First-principles data

| crystal | theory | remark | total energy with respect to the P4/mbm structure [meV/atom] |
|---|---|---|---|
| tetragonal STO | PBE | - | -0.82 |
| cubic strontium magnesium tungstate | TPSS | doubtful: it includes the strain energy of another functional's geometry | -174.7 |